Simulation summary

HSE06 run on Tl2BaTe2 in R-3m, No. 166 finished: theoretical least direct gap = 2.22 eV, theoretical band gap with spin-orbit coupling = 1.56 eV, theoretical least direct gap with spin-orbit coupling = 1.56 eV